Computed values

formula, symmetry, case, functional, remark, result
ordered Cd₀.₈₇₅Zn₀.₁₂₅Se₀.₆₂₅Te₀.₃₇₅, Pm, "Se-site As (site 2 of 5), substituted fraction x = 1/10", r2SCAN+rVV10, doubtful, net spin magnetisation per cell 0.354 μB; largest local spin magnetic moment μ_spin 0.125 μB
ScTa₄Fe₅, P4/mmm, -, hybrid DFT (HSE06), -, magnetic moment per atom 0.3 μB/atom
Pb₄SnSe₂Te₃(0 1 0) surface, Cm, 6.7 Å thick, HSEsol, -, IP 4.8 eV
WPO₅, C2/c, "O-site F (site 2 of 3), substituted fraction x = 1/20", hybrid DFT (HSE06), -, ΔE_sub 1.1 eV